DFT results

| Crystal | Symmetry | Case | Functional | Remark | Isotropic ⁶⁹Ga hyperfine coupling a [MHz] | Axial ⁶⁹Ga hyperfine coupling b (A∥ = a + 2b) [MHz] |
|---|---|---|---|---|---|---|
| gallium nitride (GaN) | - | W interstitial (Wᵢ), charge +3, spin 1/2, about Cs symmetry, nucleus: Ga with 3 N at 1.94 to 1.95 Å, 1 W at 2.40 Å and 5 Ga at 2.48 to 2.56 Å, part of the defect, 2.4 Å from the atom with the most spin | r²SCAN on HSE06 geometries | the isotropic part lacks core polarization; in a test radical the isotropic part was over 25% off the all-electron value | -465 | -10.7 |
| InGaZnO4 | P2/m | Mn on Ga's site, Ga and Zn ordered in rows, charge 0, spin 2, about Cs symmetry, nucleus: Ga with 5 O at 1.90 to 2.08 Å, 3.03 Å from the atom with the most spin | PBEsol on HSE06 geometries | the isotropic part lacks core polarization | 24.0 | 1.03 |